Computed values

With HSE, we obtain for CMn2 (C2/m) (spins up-down-up-down) a computed band gap of 0.00 eV.